DFT-r2SCAN run on Rb₂Ni₉In₁₁ (R3̄m) finished: formation energy per atom = -0.21 eV/atom
r2SCAN+rVV10 run on Ga(SO₄)F (C2/c) finished: formation energy per atom = -1.92 eV/atom
DFT-r2SCAN run on AcAs (P63/mmc) finished: formation energy per atom = -1.59 eV/atom
r2SCAN+rVV10 run on Sc3Ge6SbTe12 (P-1) finished: formation energy per atom = -0.49 eV/atom
r2SCAN+rVV10 run on GaAlSb₂ (Pmn2₁) finished: formation energy per atom = -0.22 eV/atom
DFT-r2SCAN run on Sr₃Ta₂O₈ (C2/c) finished: formation energy per atom = -3.24 eV/atom
DFT-r2SCAN run on 2H-barium nickelate finished: formation energy per atom = -1.96 eV/atom
DFT-r2SCAN run on ScW₂Mo (F4̄3m) finished: formation energy per atom = 0.21 eV/atom
DFT-r2SCAN run on ScZrPd₂ (Fm3̄m) finished: formation energy per atom = -0.74 eV/atom
DFT-r2SCAN run on Tc₃₆C₁₇O (P6̄m2), NM calculation finished: formation energy per atom = -0.11 eV/atom
r2SCAN+U run on Magnéli phase V₆O₁₁ finished: formation energy per atom = -2.49 eV/atom [measured: formation enthalpy = -4096.8 kJ/mol (298 K)]
DFT-r2SCAN run on RbGd2H2O2 (P63/mmc) finished: formation energy per atom = -1.90 eV/atom
DFT-r2SCAN run on Cu₆InO₈ (Fm3̄m) finished: formation energy per atom = -0.91 eV/atom
DFT-r2SCAN run on Co₄Ni₄IrCu₃ (P3̄m1) finished: formation energy per atom = 0.06 eV/atom
r2SCAN+rVV10 run on KY2Bi20Cu12O24Se10 (Pmm2) finished: formation energy per atom = -1.09 eV/atom
r2SCAN+rVV10 run on ZnBeGe₂N₄ (I4̄) finished: formation energy per atom = -0.57 eV/atom